DFT results

| Crystal | Symmetry | System | Functional | Remark | Principal ¹⁷⁷Hf hyperfine value (smallest in size) [MHz] | Principal ¹⁷⁷Hf hyperfine value (middle in size) [MHz] | Principal ¹⁷⁷Hf hyperfine value (largest in size) [MHz] |
|---|---|---|---|---|---|---|---|
| monoclinic HfO2 | P21/c | Sn atom occupying a Hf lattice site, charge +1, spin 1/2, about C1 symmetry, nucleus: Hf with 7 O at 2.04 to 2.24 Å, 2.24 Å from the atom with the most spin | HSE | the isotropic part lacks core polarization | -13.1 | -13.9 | -15.6 |